Computed values

Crystal & Space group & Case & Functional & Remark & Result \\
\hline
KRbAl2Ge2O8 & P3, #143 & - & revPBE+D3(BJ) & - & mean atomic volume 15.8 Å^3/atom \\
titanium tin selenide (TiSnSe4) & - & Bi_Se (next to 1 Sn and 2 Ti) in a sheet, 12.5% Bi doping & GGA-PBE & doubtful & electron work function 5.13 eV \\
(010)-oriented Ga2AlAsSb2 surface & Imm2, #44 & d_slab = 8.5 Å & PET-MAD-S 1.6 (machine-learned potential) & - & γ_surf 0.60 J/m² \\
In & - & (001)-oriented slab, thickness ≈ 11 Å, Sn substituted for the outermost In & GGA-PBE & - & DOS within ~0.2 eV of EF 0.495 states/eV per atom \\
aluminum indium gallium arsenide (Al3InGaAs5) & Pm, #6 & - & PET-MAD-S 1.6+D3(BJ) (machine-learned potential) & - & ΔEf -0.51 eV per atom \\
BiScTe3 & Cm & - & PBE+D3(BJ) & - & a-axis lattice constant 7.283 Å; unit-cell edge length b 4.208 Å; c-axis lattice parameter 10.38 Å; ρ_calc 6.837 g/cm3; average nearest-neighbor distance 2.948 Å; avg. distance from Bi to its 6 NNs 3.156 Å \\
In2AlGaO6 & R3 & - & GGA-PBE & - & mean atomic volume 11.3 Å^3/atom \\
samarium platinum silicide (SmPtSi3) & I4mm, #107 & - & GGA-PBE & - & mean atomic volume 18.0 Å^3/atom \\
magnesium zinc oxide (MgZnO2) & I41/amd, #141 & (001) face, d_slab = 4.3 Å & GGA-PBEsol & - & ionisation energy 4.60 eV \\
Ti-Zr compound TiZr & - & (100)-oriented slab, ~8 Å thick ({11-20} of the parent hexagonal lattice), outermost Ti replaced by Ga & RPBE & - & DOS within ~0.2 eV of EF 1.350 states/eV per atom; spin polarization ratio near the Fermi energy -0.40 %; maximum local spin moment 0.338 μ_B \\
Ge2BiSbTe4Se & Cm, #8 & - & GGA-PBEsol & - & ΔEf -0.11 eV per atom \\
1T-SnSSe & - & 2D form, layer number N = 1 & PBE+D3(BJ) & doubtful & conduction band minimum below the vacuum level 5.03 eV \\
TiSn2S4Se2 & P3m1, #156 & V_Se⁰ (next to 3 Ti), 36-atom supercell & DFT-LDA & doubtful: the moment doesn't fit the electron count, so bands are partly filled on this k-mesh & total spin magnetic moment of the cell 1.875 μ_B; maximum local spin moment 0.636 μ_B \\
Ga2Al3P4As & Cm & (010) surface, 7.8 Å film & PET-MAD-S 1.6 (machine-learned potential) & - & γ_surf 0.92 J/m² \\
zirconium tantalum iridium silicide (ZrTaIr2Si2) & Pmn21, #31 & - & PET-OMat-S (machine-learned potential) & without LO-TO splitting & highest Γ-point phonon frequency 413 cm⁻¹ \\
Sn2GeSe6 & C2/m, #12 & 2D form, layer number N = 1 & PBE+D3(BJ) & - & cleavage energy Ecl 0.36 J/m² \\
tantalum tungsten sulfide (TaWS4) & Cm, #8 & 2D form, layer number N = 1 & vdW-DF-cx & - & conduction band minimum below the vacuum level 5.74 eV \\
(111)-oriented L12 MnPt3 surface & Pm-3m, #221 & d_slab = 4.5 Å & GGA-PBE & - & γ_surf 1.64 J/m² \\
TiSbSe2Te2 & Pm & - & PBE+D3(BJ) & - & average interlayer distance d 6.026 Å \\
(11-20)-oriented NiAs-type CrSb surface & P63/mmc, #194 & d_slab = 5.9 Å & GGA-PBEsol & - & electron work function 4.47 eV \\
(0001)-oriented corundum-type In2O3 surface & - & d_slab = 4.9 Å & RPBE & doubtful: it includes the strain energy of another functional's geometry & γ_surf 1.10 J/m² \\
HgZn7Se4S4 & Pm, #6 & - & HSE06@PBE & - & calculated bandgap energy 1.99 eV \\
HfScGaAl & Imma & - & MACE-MPA-0 (machine-learned potential) & - & compression modulus 92 GPa \\
Ti3Te2SSe3 & - & 2D form & GGA-PBE & - & calculated bandgap energy 0.00 eV \\